- β-phase Si3N4 (0001) surface with areal densities of 6.0 NH2/nm² and 6.0 NH/nm², band of the free N-H stretch of hydrogen-bonded NH2 bonded to Hf and Si (one mode per cell) at the reacting site before the step N-HfCl2(NH2)* + NH3 → N-HfCl(NH2)2* + HCl (earlier: HfCl4 binds at N-H and loses Cl as HCl, then NH3 replaces the grafted group's Cl with NH2, releasing HCl), slab model with a cell area of 1.5 nm²: PBEsol (remark: not checked against measurements) surface-normal component of the infrared intensity per cell 14 km/mol